- bare α-Al2O3(0001), surface Al atom (bonded to 3 O, and to N of the adsorbate; 0.4 Å above the adsorbate-free surface's top heavy atom; one of 3 alike) beside intact adsorbed Al(NMe2)3, coverage 0.73 per nm²: r2SCAN+rVV10 (remark: partly dissociated, with a bond stretched by over 18%) shortest Al–O bond length 1.72 Å, maximum bond distance r_max(Al–O) 1.80 Å, surface–adsorbate Al–N bond length 1.93 Å